Computed values

Crystal, Symmetry, System, Method, Remark, Result
AlSiCN, P3m1, V(N)^× center, r2SCAN, -, change in total supercell magnetisation on introducing a vacancy 1 μ_B
YMgCo2Ni2, Imm2, (100) surface plane, r2SCAN, -, γ_surf 1.74 J/m2
LiMnF6, R-3, -, r2SCAN+rVV10, -, largest local moment 1.79 μ_B; saturation magnetic polarisation Js 0.27 T; unsigned degree of spin polarisation at EF 100 %; E(lowest non-FM order) − E(FM) 12 meV per magnetic atom
ZnBeGe2N4, Pc, (210) surface plane, r2SCAN, -, γ_surf 1.92 J/m2
Ta2Fe3Ga, P63/mmc, -, r2SCAN, -, shear elastic modulus 106 GPa; E-modulus 267 GPa
V54C, P4/mmm, nonmagnetic calculation, r2SCAN, -, atomic volume 13.2 Å³/atom
NbSi, Cmcm, dilute Zn solute, r2SCAN, -, E_sol(Zn) 0.19 eV; Zn solution enthalpy at saturation 0.19 eV; ΔV_rel(Zn) 1.6 Å³
LiAg4Sb, Cmmm, (151) surface plane, r2SCAN, -, electron work function 4.21 eV
NiGeSb, P21/c, -, r2SCAN, -, enthalpy of formation -0.14 eV/atom
Ba2CaP2, Ibam, -, r2SCAN+rVV10, -, density ρ 3.78 g/cm3; ΔE vs. competing phases 23 meV atom⁻¹; cohesive energy per atom 4.04 eV/atom
La4Te2Cl3, P-3m1, -, r2SCAN+rVV10, -, atomic volume 30.3 Å³/atom
Li4Ag4In, I4/mmm, (110) surface plane, r2SCAN, -, γ_surf 0.81 J/m2
ScInO3, R-3, start: r²SCAN, GW (G0W0@r2SCAN), -, calculated E_gap 5.32 eV
ZrNiGe2, P4/nmm, (102) surface plane, r2SCAN, -, electron work function 4.36 eV
In2Si2O7, Fd-3m, -, r2SCAN, -, shear elastic modulus 109 GPa; E-modulus 287 GPa
Ge3SiTe4, Pmn21, -, r2SCAN+rVV10, -, enthalpy of formation 0.04 eV/atom
PdSn7W8O32, C2, -, HSE06, -, calculated E_gap 1.85 eV
HfPtZn, Pnma, -, r2SCAN, -, density ρ 14.19 g/cm3; ΔE vs. competing phases 65 meV atom⁻¹; cohesive energy per atom 5.35 eV/atom; DOS(EF) 0.51 per eV per atom
theta-CuAl2, I4/mcm, -, r2SCAN, -, elongation of the crystal's equilibrium form 1.03; flatness of the Wulff polyhedron 1; largest {hkl} Wulff area fraction 30 %; weighted surface energy of the Wulff shape 1.25 J/m2; formation energy of a 5 nm nanoparticle -0.020 eV/atom; equilibrium crystal shape (ECS) sphericity Ψ 0.97
Ag2SiO3, P212121, -, HISS, -, calculated electronic band gap at the HISS level 2.80 eV; calculated HISS minimum direct gap minus fundamental gap 0.00 eV
Ce2Ru3Ir3B4, P6/mmm, (30-32) surface plane, r2SCAN, -, γ_surf 2.40 J/m2
Hf5CoSb2, I4/mcm, -, r2SCAN, -, density ρ 12.14 g/cm3; ΔE vs. competing phases 59 meV atom⁻¹; cohesive energy per atom 5.68 eV/atom; DOS(EF) 0.77 per eV per atom
Hg7Cd8TaSe8S8, P1, -, r2SCAN+rVV10, the magnetic order is undecided, total magnetic moment per atom 0.00 μB/atom
KCuTe, P63/mmc, (11-24) surface plane, r2SCAN, -, γ_surf 0.34 J/m2